First-principles data

Q: What does TASK give for tetragonal RaAgSF (space group P4/nmm, #129) (+1.5% uniaxial strain along [001])?
A: The electron effective mass is 0.42 electron masses.

Q: What does DFT (r2SCAN) give for rhombohedral Hg3Be2S5 (space group R3m, #160) (-3% uniaxial strain along [0001], other dimensions held)?
A: The electron effective mass is 0.14 electron masses.

Q: What does hybrid DFT (HSE06) give for trigonal HgMg7S6Se2 (space group P3m1, #156)?
A: The electron effective mass is 0.31 electron masses.

Task: estimate the DFT (r2SCAN) result for ScCuV2O7 (space group C2) (remark: doubtful).
Answer: electron effective mass 1.78 electron masses

Q: What does DFT (PBEsol) give for triclinic GaAlSTeSe (space group P1, #1)?
A: The electron effective mass is 0.26 electron masses.

Q: What does r2SCAN+D3(BJ) give for orthorhombic SnO (space group Pmn2_1, #31) (-1% biaxial strain in the (100) plane)?
A: The electron effective mass is 0.34 electron masses.

Task: estimate the DFT (PBEsol) result for karrooite (MgTi2O5) (+3.6% shear strain between [010] and [100]) (remark: doubtful).
Answer: electron effective mass 1.77 electron masses

Task: estimate the GLLB-SC result for monoclinic Y2SnTe4 (space group Cm, #8).
Answer: electron effective mass 0.38 electron masses

Task: estimate the DFT (r2SCAN) result for tetragonal Be8CoIrAl2 (space group P-4m2, #115) (at 3 GPa) (remark: doubtful).
Answer: electron effective mass 0.36 electron masses

Q: What does DFT (r2SCAN) give for rhombohedral CsI3 (space group R-3m, #166)?
A: The electron effective mass is 1.15 electron masses.

Task: estimate the DFT (r2SCAN) result for CsRbPdGe2 (space group P-6m2).
Answer: electron effective mass 0.33 electron masses

Task: estimate the DFT (PBEsol) result for monoclinic BaTa2S6 (space group C2/m, #12) (+2% biaxial strain in the (100) plane).
Answer: electron effective mass 0.80 electron masses

Task: estimate the DFT (PBEsol) result for monoclinic LuBiO4 (space group P2/c, #13).
Answer: electron effective mass 0.22 electron masses

Q: What does DFT-LDA give for orthorhombic BaZn2Si2O7 (space group Cmcm, #63) (+4.5% shear strain between [100] and [001])?
A: The electron effective mass is 0.41 electron masses.

Q: What does EV93 give for LaAsO4 (space group I41/amd)?
A: The electron effective mass is 0.83 electron masses.

Q: What does DFT (PBEsol) give for LuTiTaO6 (space group P-31c)?
A: The electron effective mass is 1.48 electron masses.

Task: estimate the HSE06+D3 result for orthorhombic TiCl2 (space group Fmm2, #42) (remark: doubtful).
Answer: electron effective mass 1.00 electron masses

Task: estimate the mBJ result for orthorhombic ScHfNO2 (space group I2_12_12_1, #24) (-1% biaxial strain in the (001) plane).
Answer: electron effective mass 0.81 electron masses

Task: estimate the r2SCAN+D3(BJ) result for orthorhombic CO2 (space group Pbcn, #60).
Answer: electron effective mass 0.71 electron masses

Task: estimate the DFT (PBEsol) result for tetragonal LiLuCl4 (space group I4_1/a, #88) (+1.2% biaxial strain in the (100) plane).
Answer: electron effective mass 3.15 electron masses

Q: What does DFT (r2SCAN) give for tetragonal RbMg4As3 (space group P4/mmm, #123)?
A: The electron effective mass is 0.38 electron masses.

Task: estimate the DFT (r2SCAN) result for rhombohedral InScZnO4 (space group R3m, #160) (-2% biaxial strain in the (0001) plane).
Answer: electron effective mass 0.29 electron masses

Q: What does hybrid DFT (HSE06) give for CsCl-type CsBr (space group Pm-3m, #221) (-2.4% biaxial strain in the (110) plane, other dimensions held)?
A: The electron effective mass is 0.31 electron masses.

Q: What does revTPSS give for monoclinic CuNCO (space group Cm, #8)?
A: The electron effective mass is 1.45 electron masses.

Task: estimate the r2SCAN+D4 result for monoclinic Mg4CdZnS6 (space group P2/m, #10) (at 4 GPa).
Answer: electron effective mass 0.33 electron masses

Task: estimate the rVV10 result for monoclinic C4Cl6 (space group C2/m, #12) (at 1.5 GPa) (remark: doubtful: two programs disagree under rVV10).
Answer: electron effective mass 1.44 electron masses

Q: What does r2SCAN+D3(BJ) give for orthorhombic In7AlP8 (space group Amm2, #38)?
A: The electron effective mass is 0.10 electron masses.

Q: What does r2SCAN+D3(BJ) give for rhombohedral LaInSe3 (space group R3m, #160)?
A: The electron effective mass is 0.21 electron masses.

Q: What does MS2 give for GeIn2S4 (space group C2/m)?
A: The electron effective mass is 0.25 electron masses.

Q: What does hybrid DFT (HSE06) give for CoRh3Sb4S4 (space group R3)?
A: The electron effective mass is 2.31 electron masses.

Q: What does DFT (r2SCAN) give for orthorhombic BaLaNS (space group Pca2_1, #29)?
A: The electron effective mass is 0.89 electron masses.

Task: estimate the DFT-LDA result for triclinic SeS (space group P1, #1) (+2% biaxial strain in the (001) plane).
Answer: electron effective mass 0.78 electron masses